| formula | space group | case | method | remark | result |
|---|---|---|---|---|---|
| the gas-phase reaction WF6 + Si(OH)(CH3)(OSiH3)2 → W(OSi(CH3)(OSiH3)2)F5 + HF | - | second reactant: a molecular model of a silanol beside a methyl; surface modeled: a low-k organosilicate | PBE0-D3(BJ)//ωB97X-D3(BJ) | not checked against measurements | reaction enthalpy at 298 K -23.9 kJ/mol |
| zinc-blende GeSi | F-43m | Au on Ge's site, ordered model, charge -1, no free-carrier scattering | HSE06 (partly with r2SCAN force constants) + T-matrix and Boltzmann transport | the same calculation in r2SCAN missed its lab check on dopants that give free carriers; rough, as its electronic state depends on the k-points; the real, disordered material conducts heat much less well; the force constants are rough | threshold defect concentration (lowering the lattice thermal conductivity at 300 K by 10%) 4.2e+17 cm⁻³; threshold defect concentration (lowering the lattice thermal conductivity at 300 K by 50%) 1.2e+19 cm⁻³ |
| Cu-doped Σ13 (431)[-111] symmetric tilt grain boundary of bcc Mo | - | substituting for Mo, 0.99 solute atoms per nm² | LAK + Landauer transport | the same calculation in r2SCAN missed its lab check on pure metals' clean boundaries; may not be converged | specific resistance added to the clean boundary's 0.055 fΩ m²; specific resistance 0.917 fΩ m²; mean electron reflection probability 51.1 %; Landauer conductance per area 0.5574 ×10¹⁵ S/m² |
| Ge(100)-(2×1)-H with singly H-terminated dimer atoms | - | reaction Ge-H* + Hf(NMe2)4 → Ge-NMe2* + HfH(NMe2)3 (ligand's swap with surface hydrogen), 1.28 nm² cell | HSE06-D3(BJ)//r2SCAN+rVV10 | not checked against measurements; a lower path may exist | activation barrier (from the adsorbed state) 0.94 eV; transition-state energy (relative to the separated reactants) 0.10 eV; reverse barrier (from the adsorbed products) 0.19 eV; overall barrier (largest rise from any state to a later one, desorption included) 1.68 eV |